DFT results

At the r2SCAN+D4 level, In4GaP3Sb2 [R3m] shows an energy of formation of -0.22 eV per atom. At the DFT (r2SCAN) level, Ge2S3Te [Pm] (remark: doubtful: it includes the strain energy of another functional's geometry) shows an energy of formation of -0.14 eV per atom. According to hybrid DFT (HSE06), Cu2Ga3 [P-3m1] has an energy of formation of -0.06 eV per atom. According to rVV10, Tl2ZrBr6 [R-3] has an energy of formation of -1.47 eV per atom. At the PET-OMat-S (machine-learned potential) level, InGa5P6 [Pmm2] shows an energy of formation of -0.38 eV per atom. According to DFT (LDA), Ti4MoAl3 [I4/mmm] (remark: doubtful: it includes the strain energy of another functional's geometry) has an energy of formation of -0.35 eV per atom. At the DFT (r2SCAN) level, SrPb2O2Cl2 [C2/m] (remark: doubtful: it includes the strain energy of another functional's geometry) shows an energy of formation of -1.92 eV per atom. At the vdW-DF2 level, Ba2SeTe [P4/mmm] shows an energy of formation of -2.04 eV per atom. According to PET-OMAD-S (machine-learned potential), TlGa2AlAs4 [I-42m] has an energy of formation of -0.21 eV per atom. At the DFT (r2SCAN) level, AgBSe2 [I-42d] shows an energy of formation of -0.13 eV per atom. According to hybrid DFT (HSE06), Ba3Ca4O7 [Immm] (remark: doubtful: it includes the strain energy of another functional's geometry) has an energy of formation of -2.67 eV per atom. According to PBEsol+D3(BJ), Au2ZnSnS4 [I-42m] has an energy of formation of -0.28 eV per atom. According to PET-OMat-S (machine-learned potential), Ba5SSe4 [Immm] has an energy of formation of -2.05 eV per atom. According to DFT (r2SCAN), Cs2AgGaCl6 [Fm-3m] has an energy of formation of -1.61 eV per atom. At the vdW-DF-C09 level, Ca2RuZn3 [R-3m] shows an energy of formation of -0.26 eV per atom. According to optB88-vdW, Ag2SbS3 [Imm2] has an energy of formation of -0.20 eV per atom. At the DFT (r2SCAN) level, BaCa2MgO [P4/mmm] shows an energy of formation of -1.17 eV per atom. At the rev-vdW-DF2 level, Hf2WN3 [Immm] (remark: doubtful: it includes the strain energy of another functional's geometry) shows an energy of formation of -1.33 eV per atom. At the DFT-PBEsol level, Sc4As3Se [Cmmm] shows an energy of formation of -1.53 eV per atom. At the r2SCAN+rVV10 level, CaLa2Ir [R-3m] (remark: doubtful: it includes the strain energy of another functional's geometry) shows an energy of formation of -0.46 eV per atom. At the vdW-DF-C09 level, Zr2S3Te [P3m1] shows an energy of formation of -1.66 eV per atom. At the DFT-PBEsol level, MgLaNi2Bi2 [P-3m1] shows an energy of formation of -0.40 eV per atom. According to optB86b-vdW, PbGe2Si2 [R3m] (remark: doubtful: it includes the strain energy of another functional's geometry) has an energy of formation of 0.28 eV per atom. According to DFT (r2SCAN), Ge2Si [P-62m] has an energy of formation of 0.60 eV per atom.